Simulation summary

## Sc$_{2}$In$_{2}$GaN$_{5}$(100) slab in No. 12, slab thickness = 18.4 Å
r2SCAN+SOC results
electron work function: 5.26 eV

## FeCo$_{3}$(100) slab in No. 139, slab thickness = 3.5 Å
PBEsol results
electron work function: 4.68 eV

## Ti$_{2}$Ta(10-11) slab in No. 191, slab thickness = 6.8 Å
r2SCAN results
remark: doubtful: a label or description may not fit the structure that was computed
electron work function: 4.55 eV

## inverse Heusler Fe$_{2}$CoGe(110) slab, slab thickness = 4.0 Å
r2SCAN+rVV10 results
electron work function: 4.70 eV